DFT results

Compound, System, Functional, Remark, Result
pristine molybdenum (110) surface, "one impact of a neutral 25 eV Kr atom, normal incidence, impact parameters 0.87 Å to top-layer Mo and 0.84 Å to Mo at depth 2.1 Å, slab at 0 K, depth measured from the topmost host atom, positive inward", r2SCAN molecular dynamics, "one trajectory, not a mean", total kinetic energy of the slab atoms after 249.3 fs 8.36 eV; total kinetic energy of the slab atoms after 375.3 fs 4.72 eV
(100)-oriented Si slab with a 2×1 reconstruction and every dimer atom singly terminated by Br, "one impact of a neutral 25 eV Kr atom, normal incidence, aim point 0.1 Å from the highest-lying Si, line–atom distances 0.77 Å (Br, 2.1 Å above top) and 0.10 Å (Si, at top), 0 K slab, depth = distance below the highest host atom, negative when above", r2SCAN molecular dynamics, "one trajectory, not a mean", total kinetic energy of the slab atoms after 1.3 fs 0.00 eV; total kinetic energy of the slab atoms after 9.8 fs 0.00 eV; total kinetic energy of the slab atoms after 18.4 fs 0.01 eV; total kinetic energy of the slab atoms after 27.3 fs 0.25 eV; total kinetic energy of the slab atoms after 38.4 fs 5.56 eV; total kinetic energy of the slab atoms after 41.3 fs 8.62 eV